Simulation summary

alpha-quartz SiO2 (P3221), As on Si's site next to interstitial H, charge +1, spin 1/2, about C1 symmetry, nucleus: O with 1 H at 0.99 Å, 1 Si at 1.68 Å and 1 As at 2.20 Å, 2.2 Å from the atom with the most spin | r2SCAN on HSE06 geometries (remark: this charge is never the stable one) | C_Q(¹⁷O): 6.24 MHz | spin density integrated over the atom's Voronoi cell: 0.181 electrons
sapphire (Al2O3), Cu interstitial defect (Cu_i), charge 0, spin 1/2, about C1 symmetry, nucleus: O with 4 Al at 1.84 to 2.10 Å and 1 Cu at 2.35 Å, 2.1 Å from the atom with the most spin | DD-PBE0 on HSE06 geometries (remark: this charge is never the stable one; the sign means little, as η is near 1) | C_Q(¹⁷O): 2.63 MHz
β-Ga2O3, H interstitial defect paired with Fe replacing Ga (H_i–Fe_Ga), charge +1, spin 5/2, on the Ga site with 6 O at a mean 2.00 Å, about Cs symmetry, nucleus: O with 3 Ga at 1.87 to 2.10 Å and 1 Fe at 1.97 Å, 1.97 Å from the atom with the most spin | r2SCAN on HSE06 geometries | C_Q(¹⁷O): -2.38 MHz | spin density integrated over the atom's Voronoi cell: 0.138 electrons
monoclinic HfO2 (P21/c, no. 14), S replacing O (S_O), charge +1, spin 1/2, on the O site with 3 Hf at a mean 2.08 Å, about C1 symmetry, nucleus: O with 4 Hf at 2.16 to 2.28 Å, 2.82 Å from the atom with the most spin | r2SCAN on HSE06 geometries (remark: this charge is never the stable one) | C_Q(¹⁷O): -0.61 MHz | spin density integrated over the atom's Voronoi cell: 0.055 electrons
bixbyite In2O3, O interstitial (O_i), charge +1, spin 1/2, about C1 symmetry, nucleus: O with 1 O at 1.32 Å and 2 In at 2.20 to 2.27 Å, 1.32 Å from the atom with the most spin | r2SCAN on HSE06 geometries | C_Q(¹⁷O): -14.5 MHz | spin density integrated over the atom's Voronoi cell: 0.371 electrons
rutile (TiO2), H interstitial defect (H_i), charge 0, spin 1/2, about C1 symmetry, nucleus: O with 3 Ti at 1.89 to 2.05 Å, 2.05 Å from the atom with the most spin | HSE06 (remark: the sign means little, as η is near 1) | C_Q(¹⁷O): 1.42 MHz | quadrupolar asymmetry parameter η_Q: 0.95
InGaZnO4 (P2/m), Sn on In's site next to Zn on Ga's site, Ga and Zn ordered in rows, charge +1, spin 1/2, on the In site with 6 O at a mean 2.19 Å, about Cs symmetry, nucleus: O with 1 Zn at 2.00 Å and 3 In at 2.16 to 2.17 Å, 2.89 Å from the atom with the most spin, mean of 2 alike | r2SCAN on HSE06 geometries (remark: the sign means little, as η is near 1) | C_Q(¹⁷O): 0.60 MHz
tetragonal SrTiO3 (I4/mcm), vacancy of O next to a vacancy of Sr, charge +1, spin 1/2, on the O site with 4 Sr and 2 Ti at a mean 2.49 Å, about C1 symmetry, nucleus: O with 2 Ti at 1.93 to 2.30 Å and 3 Sr at 2.58 to 2.94 Å, with the most spin, mean of 2 alike | r2SCAN on HSE06 geometries (remark: this charge is never the stable one; some of the distortion may be the host's own) | C_Q(¹⁷O): -6.58 MHz | spin density integrated over the atom's Voronoi cell: 0.443 electrons
monoclinic ZrO2, zirconium–oxygen divacancy (v_Zr–v_O), charge -3, spin 1/2, on the O site with 3 Zr at a mean 2.09 Å, about C1 symmetry, nucleus: O with 4 Zr at 2.16 to 2.28 Å, 2.25 Å from the atom with the most spin | DD-PBE0 on HSE06 geometries (remark: the sign means little, as η is near 1) | C_Q(¹⁷O): -0.63 MHz
ordered Hf0.5Zr0.5O2 (Pc, no. 7), missing O atom paired with Al replacing Hf (v_O–Al_Hf), polar orthorhombic phase, Hf and Zr in alternate (001) planes, charge +2, spin 1/2, on the O site with 2 Hf and 2 Zr at a mean 2.19 Å, about C1 symmetry, nucleus: O with 2 Hf at 2.05 to 2.25 Å and 1 Zr at 2.10 Å, 2.62 Å from the atom with the most spin | r2SCAN on HSE06 geometries | C_Q(¹⁷O): 1.63 MHz | spin density integrated over the atom's Voronoi cell: 0.078 electrons
zircon-type HfSiO4, Al replacing Si (Al_Si), charge 0, spin 1/2, about Cs symmetry, nucleus: O with 1 Al at 1.82 Å and 2 Hf at 2.20 to 2.35 Å, with the most spin | r2SCAN on HSE06 geometries (remark: a lower, rearranged state exists) | C_Q(¹⁷O): -11.1 MHz | spin density integrated over the atom's Voronoi cell: 0.675 electrons
Si2N2O (Cmc21, no. 36), missing Si atom (v_Si), charge -1, spin 1/2, about C1 symmetry, nucleus: O with 2 Si at 1.63 to 1.81 Å, 3.05 Å from the atom with the most spin | r2SCAN on HSE06 geometries (remark: this charge is never the stable one) | C_Q(¹⁷O): -5.98 MHz | spin density integrated over the atom's Voronoi cell: 0.016 electrons